{"formula": "Ba₂Al₂O₅", "sg": "C2/m", "xc": "r²SCAN", "ΔEf [eV atom⁻¹]": -3.10}
{"formula": "AgFe₂O₄", "sg": "P1̄", "xc": "r²SCAN", "ΔEf [eV atom⁻¹]": -1.16}
{"formula": "Cs₇Co₅I₂₁", "sg": "F4̄3m", "xc": "r²SCAN+rVV10", "ΔEf [eV atom⁻¹]": -0.80}
{"formula": "Na₃Fe₂(PO₄)₃", "sg": "C2/c", "xc": "r²SCAN", "ρ [g/cm3]": 3.25, "formation energy with respect to competing phases [meV/atom]": 1, "crystal binding energy relative to isolated atoms [eV atom⁻¹]": 5.11}
{"formula": "RuTcBr6", "sg": "P-31m", "case": "transition: Néel", "xc": "PBE linear response", "Weiss constant θ from linear-response Jij [K]": -217}
{"formula": "LuIrC", "sg": "P42/mmc", "xc": "rev-vdW-DF2", "ΔEf [eV atom⁻¹]": -0.50}
{"formula": "LiCrTcO4", "sg": "Pmma", "xc": "r²SCAN+U", "volume per atom [Å^3/atom]": 10.5}
{"formula": "SrCdHf₂O₆", "sg": "R3", "xc": "HSE06", "computed electronic band gap [eV]": 4.45}